low-density non-crystalline InGaZnO4 (mass density 5.53 g/cm³), H atom (neighbours Zn at 1.75 Å (which has 3 O), Zn at 1.77 Å (3 O); nearest O at 2.56 and 2.71 Å) at an O vacancy with one H 2.1 Å away (charge 0; as H on metal; the missing O was bonded to 2 In and 1 Zn; the metals nearest to the vacant site are In at 2.1 Å, In at 2.1 Å, Zn at 2.4 Å, Zn at 3.6 Å and Zn at 3.6 Å) / r2SCAN (remark: not checked against measurements; a learned potential made the glass; the structure isn't a minimum in HSE06; it may ionize in a larger cell; this form is never the stable one in HSE06) / isotropic ¹H HFCC: 70.7 MHz / ¹H hyperfine interaction along the principal axis of weakest coupling: 68.4 MHz / intermediate-magnitude principal value of the ¹H hyperfine tensor: 69.1 MHz / largest-magnitude principal value of the ¹H hyperfine tensor: 74.7 MHz